{"formula": "H-modified Mo(110) (14.3 H nm⁻² added to the bare surface)", "case": "recoil ejection of Mo from the surface, kick along the outward normal to the Mo atom, which has 10 Mo-Mo and 3 Mo-H bonds to the surface and lies 1.08 Å below the highest atom, 0.84 nm² cell at 0 K, one trajectory after a recoil of 8.582 eV", "xc": "r2SCAN molecular dynamics", "upward displacement of the Mo atom at 13.97 fs [angstrom]": 0.56, "upward displacement of the Mo atom at 27.17 fs [angstrom]": 1.05, "upward displacement of the Mo atom at 42.57 fs [angstrom]": 1.56, "upward displacement of the Mo atom at 57.97 fs [angstrom]": 2.01, "upward displacement of the Mo atom at 77.77 fs [angstrom]": 2.51, "upward displacement of the Mo atom at 104.17 fs [angstrom]": 3.03}